First-principles data

| compound | case | theory | remark | result |
|---|---|---|---|---|
| Si(100)-(2×1), with one H on each dimer atom, after adding 5.1 HF per nm² | one impact of a neutral 25 eV Ar atom, along the normal, aimed 0.1 Å from the highest Si atom, closest distance of the line 1.17 Å to H 1.0 Å above the top and 1.29 Å to H 0.5 Å above the top, with the slab at 0 K, depths taken from the host's highest atom, positive beneath, negative above | r2SCAN molecular dynamics | one trajectory, not a mean | gain in potential energy (at 60.7 fs) 8.68 eV; gain in potential energy (at 100.8 fs) 17.62 eV; gain in potential energy (at 181.4 fs) 13.93 eV; gain in potential energy (at 262.3 fs) 13.39 eV; gain in potential energy (at 302.6 fs) 11.00 eV; gain in potential energy (at 384 fs) 11.80 eV |
| fluorinated monoclinic HfO2(-111), with 18.3 F per nm² | one impact of a neutral 25 eV Xe atom, incident along the normal, aimed at a point 0.1 Å from the highest Hf atom, on a line that passes 0.54 Å from F 1.8 Å above the top and 0.10 Å from Hf at the top, slab at 0 K, depths below the host's highest atom, negative above it | r2SCAN molecular dynamics | the total energy wasn't well conserved; one trajectory, not a mean | gain in potential energy (at 1.3 fs) -0.01 eV; gain in potential energy (at 11.6 fs) 0.07 eV; gain in potential energy (at 22.3 fs) 0.94 eV; gain in potential energy (at 33.2 fs) 4.24 eV; gain in potential energy (at 47.1 fs) 4.01 eV; gain in potential energy (at 63.7 fs) 7.76 eV |